rhombohedral PtCoGe4 (R-3m), Ni atom occupying a Pt lattice site, 1 out of 4; r²SCAN; substitution energy: 0.59 eV
tetragonal Zn4CdO5 (I-4), P atom occupying an O lattice site (next to 1 Cd and 3 Zn), 1 out of 15; optPBE-vdW (remark: doubtful: it includes the strain energy of another functional's geometry); substitution energy: 4.48 eV
monoclinic AlGa4InSb6 (P2), Sn atom occupying a Sb lattice site (next to 1 Al, 2 Ga and 1 In), 1 out of 24; GGA-PBEsol (remark: doubtful); substitution energy: 0.59 eV
cubic AgBC4N4 (P-43m), Ga atom occupying a B lattice site, 1 out of 4; r²SCAN; substitution energy: 1.09 eV
tetragonal Cu4Ni4Ca3 (I-42m), Fe atom occupying a Cu lattice site, 1 out of 12; HSE (remark: doubtful: it includes the strain energy of another functional's geometry); substitution energy: 0.19 eV
Au6Si (P4/mmm), Pt substituting for Au (site 2 of 3), 1 in 24; DFT-LDA (remark: doubtful: it includes the strain energy of another functional's geometry); substitution energy: 0.30 eV
tetragonal AlIn2Zr3 (P4/mmm), Tl atom occupying an Al lattice site, 1 out of 4; r²SCAN+SOC (remark: doubtful: it includes the strain energy of another functional's geometry); substitution energy: 0.74 eV
HfSnS2Se2 (C2/m), Cl substituting for S (next to 3 Sn), 1 in 8; HSE06+D3(BJ) (remark: doubtful: it includes the strain energy of another functional's geometry); substitution energy: -0.01 eV